DD-r²SCAN gives substitutional Pd on the Hf site in baddeleyite-type HfO₂ (μ_tot(q = +1) = 1 μB, μ_tot(q = 0) = 0 μB) a mass-weighted structural difference ΔQ = (Σ m_i ΔR_i²)^½ between charge states +1 and 0 of 3.23 amu^½ Å and a ΔR_max between charge states +1 and 0 of 0.17 Å.
DFT (r2SCAN) gives a complex of interstitial O and interstitial C in Si-I (μ_tot(q = +1) = 1 μB, μ_tot(q = 0) = 0 μB) a mass-weighted structural difference ΔQ = (Σ m_i ΔR_i²)^½ between charge states +1 and 0 of 0.72 amu^½ Å and a ΔR_max between charge states +1 and 0 of 0.05 Å.